DFT results

[DFT (r2SCAN)] V3Si5Ge (C2): mean nearest-neighbour (NN) distance of silicon for a coordination number of 10 = 2.581 Å, mean nearest-neighbour (NN) distance of germanium for a coordination number of 10 = 2.595 Å
[DFT (PBEsol)] V2MnSn5Si (C2): mean nearest-neighbour (NN) distance of silicon for a coordination number of 10 = 2.850 Å, mean nearest-neighbour (NN) distance of tin for a coordination number of 10 = 2.916 Å
[DFT (r2SCAN)] Zr2Ta4Mo2Si3Ge (C2): mean nearest-neighbour (NN) distance of silicon for a coordination number of 10 = 2.634 Å, mean nearest-neighbour (NN) distance of germanium for a coordination number of 10 = 2.665 Å
[DFT (r2SCAN)] W3SiGe5 (C2): mean nearest-neighbour (NN) distance of silicon for a coordination number of 10 = 2.694 Å, mean nearest-neighbour (NN) distance of germanium for a coordination number of 10 = 2.710 Å
[DFT (r2SCAN)] Mo3SiGe5 (C2): mean nearest-neighbour (NN) distance of silicon for a coordination number of 10 = 2.694 Å, mean nearest-neighbour (NN) distance of germanium for a coordination number of 10 = 2.709 Å
[DFT (r2SCAN)] PtPdV6Si3Ge (Pm): mean nearest-neighbour (NN) distance of silicon for a coordination number of 10 = 2.599 Å, mean nearest-neighbour (NN) distance of germanium for a coordination number of 10 = 2.633 Å